N$_2$H$_4$(ads) → NH$_2$NH(ads) + H(ads) on chd-precovered (1.2 nm⁻²) Ru(10-15), 1.69 nm² cell, chd: 1,3-cyclohexadiene / r²SCAN+rVV10//rev-vdW-DF2 (remark: the same calculation in rev-vdW-DF2 missed its lab check on clean surfaces' barriers; any barrier to entering the layer is left out) / saddle-point energy with respect to the gaseous reactant -1.07 eV